DFT results

PBEsol gives the 180° polarization domain wall on (10-10) in wurtzite-structure GaN (IDB* zigzag inversion domain boundary, +5% biaxial strain perpendicular to the c axis) (remark: not checked against measurements) a domain wall energy of 232.9 mJ/m², a barrier to domain-wall propagation by one step, whole wall moving together of 371.0 mJ/m² and a polarization change across the domain wall of 234.3 μC/cm2.

PBEsol predicts that the 180° ferroelectric domain wall parallel to (010) in the polar orthorhombic (Pca2_1) phase of ZrO2 (tetragonal pattern retained, polar layers in registry, -2% biaxial strain perpendicular to the polar axis) (remark: not checked against measurements; the cell's two walls differ) has a domain wall energy of 295.8 mJ/m² and a rigid-wall hopping barrier for one step, O staying in its cation tetrahedron of 30.5 mJ/m².

LDA on r2SCAN+rVV10 geometries gives the 180° ferroelectric domain wall parallel to (100) in the polar orthorhombic (Pca2_1) phase of Zr0.75Hf0.25O2 (with the tetragonal pattern kept and the polar layers in register, cations ordered with one Hf in each 12-atom cell) (remark: not checked against measurements; the cell's two walls differ) a domain wall energy of 225.7 mJ/m² and a rigid-wall hopping barrier for one step, O staying in its cation tetrahedron of 100.8 mJ/m².

HSE06 on r2SCAN+rVV10 geometries gives the 180° polarization domain wall on (11-20) in wurtzite-structure Al0.833Sc0.083B0.083N (armchair IDB, one randomly generated alloy supercell, N = 240 sites) (remark: not checked against measurements) a domain wall energy of 236 mJ/m² and a mean areal energy barrier for flat-wall motion over one step of 227 mJ/m².

PBEsol on r2SCAN+rVV10 geometries gives the 180° ferroelectric domain wall parallel to (010) in the polar orthorhombic (Pca2_1) phase of Hf0.821Ti0.179O2 (opposite tetragonal pattern on the two sides, polar layers in registry, local Pbca structure, one random alloy configuration, 168-site supercell) (remark: not checked against measurements) a domain wall energy of -7 mJ/m² and a mean barrier for the wall to move one step, held flat (with oxygen crossing the cation plane) of 216 mJ/m².

r2SCAN on r2SCAN+rVV10 geometries predicts that the 180° domain wall on (11-20) in wurtzite Al0.917B0.083N (the armchair inversion boundary, one random arrangement of 240 sites) (remark: not checked against measurements) has a domain wall energy of 298 mJ/m² and a mean areal energy barrier for flat-wall motion over one step of 272 mJ/m².

PBEsol predicts that the 180° domain wall on (010) in polar orthorhombic (Pca21) HfO2 (with the tetragonal pattern kept and the polar layers in register, strained across the polar axis by -1.5% along a and 0% along b) (remark: not checked against measurements) has a domain wall energy of 415.6 mJ/m², a rigid-wall hopping barrier for one step, O staying in its cation tetrahedron of 47.2 mJ/m² and a difference in polarization between the two sides of the wall, O staying in its cation tetrahedron of 113.1 μC/cm2.

r2SCAN+rVV10 predicts that the 180° polarization domain wall on (10-10) in wurtzite-structure Al0.333Sc0.333Ga0.333N (zigzag inversion domain wall IDB*, one random distribution of the alloying elements, 216 sites in the model) (remark: not checked against measurements) has a domain wall energy of 206 mJ/m² and a mean areal energy barrier for flat-wall motion over one step of 356 mJ/m².

LDA on r2SCAN+rVV10 geometries predicts that the 180° domain wall on (10-10) in wurtzite MgTe (the zigzag inversion boundary IDB*, at +3% biaxial strain across the polar axis) (remark: not checked against measurements) has a domain wall energy of 52.4 mJ/m² and a barrier to domain-wall propagation by one step, whole wall moving together of 115.2 mJ/m².

r2SCAN+rVV10 predicts that the 180° polarization domain wall on (21-30) in wurtzite-structure Al0.954Sc0.046N (IDB*, kink density 1 per 2.5 cells, wall displacement via kink migration, single random-alloy realization, 216 sites) (remark: not checked against measurements) has a domain wall energy of 264 mJ/m².

PBEsol gives the 180° domain wall on (100) in polar orthorhombic (Pca21) Hf0.75Zr0.25O2 (with the tetragonal pattern reversed and the polar layers in register, cations ordered with one Zr in each 12-atom cell) (remark: not checked against measurements) a domain wall energy of 248.5 mJ/m², an energy barrier for rigid translation of the entire wall by one step, O crossing the cation plane of 46.8 mJ/m² and a polarization step across the DW, with oxygen crossing the cation plane of 134.7 μC/cm2.

r2SCAN+rVV10 predicts that the 180° polarization domain wall on (10-10) in wurtzite-structure Zn0.667Mg0.333O (zigzag inversion domain wall IDB*, one random distribution of the alloying elements, 216 sites in the model) (remark: not checked against measurements) has a domain wall energy of 168 mJ/m² and a mean areal energy barrier for flat-wall motion over one step of 219 mJ/m².

HSE06 on r2SCAN+rVV10 geometries predicts that the 180° polarization domain wall on (10-10) in wurtzite-structure AgI (zigzag polarity inversion boundary (IDB*)) (remark: not checked against measurements; sensitive to the k-mesh; a lower form on the path isn't counted) has a domain wall energy of 155.2 mJ/m².

r2SCAN+rVV10 predicts that the 180° polarization domain wall on (10-10) in wurtzite-structure InN (IDB* zigzag inversion domain boundary, +4% biaxial strain perpendicular to the c axis) (remark: not checked against measurements; one structure has almost no gap) has a domain wall energy of 171.9 mJ/m² and a barrier to domain-wall propagation by one step, whole wall moving together of 210.6 mJ/m².

r2SCAN+rVV10 predicts that the 180° ferroelectric domain wall parallel to (010) in the polar orthorhombic (Pca2_1) phase of Hf0.5Zr0.5O2 (with the tetragonal pattern kept and the polar layers in register, cations ordered in planes that alternate along c, at -2% biaxial strain across the polar axis) (remark: not checked against measurements) has a domain wall energy of 431.6 mJ/m², a rigid-wall hopping barrier for one step, O staying in its cation tetrahedron of 35.3 mJ/m², a field needed for barrier-free propagation of the wall as a whole at T = 0 K (oxygen stays in the same cation tetrahedron) of 2.8 MV/cm, a difference in polarization between the two sides of the wall, O staying in its cation tetrahedron of 120.7 μC/cm2 and a dilation across the domain wall of 10 pm.

PBEsol on r2SCAN+rVV10 geometries predicts that the 180° polarization domain wall on (10-10) in wurtzite-structure Al0.500Sc0.500N (zigzag inversion domain wall IDB*, one random distribution of the alloying elements, 216 sites in the model) (remark: not checked against measurements) has a domain wall energy of 122 mJ/m² and a mean areal energy barrier for flat-wall motion over one step of 121 mJ/m².